First-principles data

1. TiTa3 (R3m): r2SCAN average volume per atom 17.8 Å³/atom